Calculated properties

Crystal	Space group	Theory	Result
rhombohedral Cs₂AgGaF₆	R3̄m	r2SCAN	density 5.14 g/cm³; energy above competing phases 8 meV/atom; cohesive energy 3.93 eV/atom
rhombohedral Ca₂Pd₆Cu₁₁	R3̄m	r2SCAN	density 8.51 g/cm³; energy above competing phases 8 meV/atom; cohesive energy 4.03 eV/atom; states at Fermi level 0.30 per eV per atom